First-principles data

a free-standing (0001) film of 7 cation layers cut from wurtzite (P63mc) AlN, 2×2 cell, with 3 × (OH⁻ added on the positive face and H⁺ added on the negative face), doped with 1 Lu for Al per 33 Å² cell, dopants in the outermost cation layer at the polarization's positive face by r²SCAN on r²SCAN+rVV10 geometries (remark: not checked against measurements; includes a lasting rearrangement of the host; sensitive to the arrangement of H) -> vacuum-level step change ΔΔE_vac (doped minus undoped, positive minus negative side of the polarisation) -0.24 eV
zinc selenide (ZnSe), pair made of indium at the zinc position and a hydrogen interstitial, charge 0, C3v symmetry, local vibrational mode: the highest of 2, mainly a stretch of In-H by HSE06 at r²SCAN's lattice -> harmonic mode frequency ω (64-site supercell, Brillouin zone sampled at one point) 1518 cm-1
monoclinic HfO2(001) on amorphous SiO2, O atom (bonded to 2 Si at 1.63 to 1.98 Å and 1 Hf at 2.16 Å; 2.5 Å from the defect's centre; 0.7 Å into the amorphous SiO2 from the interface) at interstitial H (charge -1; 3.1 Å into the amorphous SiO2 from the interface) in a stack by HSE06 ΔSCF (remark: atoms' shifts narrowly missed their lab check; one small model of the interface) -> ΔEB(O 1s) relative to the same atom in the defect-free system 0.45 eV
silicon (Si), pair made of bismuth at a substitutional site and carbon at a substitutional site, spin-polarized, total moment 1 μB at charge state 0 and 0 μB at charge state -1 by HSE06 + one-dimensional multiphonon theory (remark: such values missed their lab check badly, and real capture can be far faster) -> σn (direct multiphonon, 300 K, q = 0) 4.1e-14 cm², σn (direct multiphonon, 150 K, q = 0) 7.3e-14 cm², σn (direct multiphonon, 450 K, q = 0) 2.8e-14 cm², Cn (300 K, direct multiphonon capture, defect charge q = 0 before capture) 8.5e-07 cm³/s, Eσ for electron capture near 300 K, initial charge state q = 0 -0.02 eV